{"compound": "Nb migration along the Σ5 (310)[001] symmetric tilt grain boundary in fcc Rh", "method": "DFT-r2SCAN", "remark": "this method missed its lab check", "sum of migration energy along [13̄0] and any defect formation energy [eV]": 1.76}
{"compound": "Ni diffusion along the fcc Al Σ3[11̄0](112) STGB", "method": "DFT-PBEsol", "remark": "the same calculation in r2SCAN missed its lab check", "sum of migration energy along [11̄0] and any defect formation energy [eV]": 0.73}
{"compound": "Zn diffusion along the coincidence interface of Cu(001) with TiN(001)", "system": "surface cell ratio 13:9, misorientation 33.7°, ε1 = 1.5% and ε2 = 1.5% in TiN", "method": "DFT-r2SCAN", "remark": "this method missed its lab check; an idealized interface", "sum of migration energy along [110] and any defect formation energy [eV]": 0.98, "sum of migration energy along [1̄10] and any defect formation energy [eV]": 0.98, "activation energy difference relative to bulk diffusion, along the easiest direction [eV]": -0.93, "activation enthalpy of s·δ·Dgb relative to volume diffusion, lowest-energy direction [eV]": -1.07}
{"compound": "carbon interfacial diffusion at the coincidence-lattice interface of Cu(111) against Si₃N₄(0001) in its β phase", "system": "surface cell ratio 9:1, misorientation 0°, ε1 = -0.3% and ε2 = -0.3% in Si₃N₄", "method": "RPBE", "remark": "the same calculation in r2SCAN missed its lab check; an idealized interface", "sum of migration energy along [1̄01] and any defect formation energy [eV]": 1.52, "sum of migration energy along [12̄1] and any defect formation energy [eV]": 1.52, "activation energy difference relative to bulk diffusion, along the easiest direction [eV]": 0.46, "activation enthalpy of s·δ·Dgb relative to volume diffusion, lowest-energy direction [eV]": -0.53}
{"compound": "Cl diffusion along the Σ17 (410)[001] symmetric tilt grain boundary in fcc Cu", "method": "DFT-PBEsol", "remark": "the same calculation in r2SCAN missed its lab check", "sum of migration energy along [14̄0] and any defect formation energy [eV]": 1.68}
{"compound": "Re migration along a Σ3 [11̄0](112) symmetric tilt boundary of bcc-Mo", "method": "DFT-PBEsol", "remark": "the same calculation in r2SCAN missed its lab check", "sum of migration energy along [11̄0] and any defect formation energy [eV]": 4.13, "sum of migration energy along [111̄] and any defect formation energy [eV]": 3.95, "activation energy difference relative to bulk diffusion, along the easiest direction [eV]": -0.36, "activation enthalpy of s·δ·Dgb relative to volume diffusion, lowest-energy direction [eV]": -0.51}
{"compound": "interfacial diffusion of Cl at the Rh(111)/α-Al₂O₃(0001) coincidence interface with Al termination", "system": "surface cell ratio 3:1, misorientation 30°, ε1 = -2.2% and ε2 = -2.2% in Al₂O₃", "method": "DFT-PBEsol", "remark": "the same calculation in r2SCAN missed its lab check; an idealized interface; the cell's two interfaces act on each other across the thin layer", "sum of migration energy along [1̄01] and any defect formation energy [eV]": 2.13, "sum of migration energy along [12̄1] and any defect formation energy [eV]": 2.13, "activation energy difference relative to bulk diffusion, along the easiest direction [eV]": -1.05, "activation enthalpy of s·δ·Dgb relative to volume diffusion, lowest-energy direction [eV]": -3.03}
{"compound": "B diffusion along the coincidence interface of Rh(111) with two sheets of graphene", "system": "lattice-matched at 13:16 surface cells with a 13.9° twist, mismatch strain of -1.6% and -1.6% taken up by graphene", "method": "RPBE+D4", "remark": "the same calculation in r2SCAN missed its lab check; an idealized interface; its electronic state is unsure; its dispersion energy is unsure", "sum of migration energy along [1̄01] and any defect formation energy [eV]": 0.97, "sum of migration energy along [12̄1] and any defect formation energy [eV]": 0.97, "activation energy difference relative to bulk diffusion, along the easiest direction [eV]": -1.42, "activation enthalpy of s·δ·Dgb relative to volume diffusion, lowest-energy direction [eV]": -2.12}